## orthorhombic ZnSiN2 (010)/trigonal AlPO4 (10-10)
r2SCAN+rVV10 with HSE06 band edges results
VBO (ZnSiN2 relative to AlPO4): 2.55 eV
CBO (ZnSiN2 relative to AlPO4): -0.409 eV

## P63/mmc BaAgP(10-12) on I-42m Cu2HgSiTe4(110), fit 2
r2SCAN+rVV10 with HSE06 band edges results
VBO (BaAgP relative to Cu2HgSiTe4): 0.0845 eV
CBO (BaAgP relative to Cu2HgSiTe4): 0.126 eV

## aragonite-type LaBO3 (101)/monoclinic TaON (100)
r2SCAN+rVV10 with HSE06 band edges results
VBO (LaBO3 relative to TaON): -0.637 eV
CBO (LaBO3 relative to TaON): 3.02 eV

## rhombohedral B6P (01-12)/tetragonal CuGaS2 (101)
r2SCAN+rVV10 with HSE06 band edges results
VBO (B6P relative to CuGaS2): -0.590 eV
CBO (B6P relative to CuGaS2): 0.429 eV